First-principles data

CaMg3Zn3 (P63/m) / DFT-r2SCAN / volume: 20.5 Å³/atom
yttrium ruthenium palladium germanide (YRuPdGe2) (#119) / DFT-r2SCAN / volume: 17.7 Å³/atom
lead uranium oxide (PbU4O12) (#12) / r²SCAN+U / volume: 17.3 Å³/atom
thallium zinc nickel fluoride (Tl2ZnNiF6) (#123) / r²SCAN+U / volume: 13.8 Å³/atom
rubidium actinium iodide (RbAc2I7) (#65) / r²SCAN+rVV10 / volume: 53.6 Å³/atom
Ca2MgAg3Sn4 intermetallic (#115) / DFT-r2SCAN / volume: 24.6 Å³/atom
sodium thallium osmium bromide (NaTlOsBr6) (#163) / r²SCAN+rVV10 / volume: 31.6 Å³/atom
cesium gallium chloride (Cs4GaCl5) (#79) / r²SCAN+rVV10 / volume: 37.9 Å³/atom
molybdenum oxytribromide (MoOBr3) (#14) / r²SCAN+U+rVV10 / volume: 25.4 Å³/atom
Fr2TmAgCl6 (Fm-3m) / r²SCAN+rVV10 / volume: 29.8 Å³/atom
CaNi5 intermetallic (#74) / DFT-r2SCAN / volume: 13.4 Å³/atom
PmCuOS (#129) / DFT-r2SCAN / volume: 16.0 Å³/atom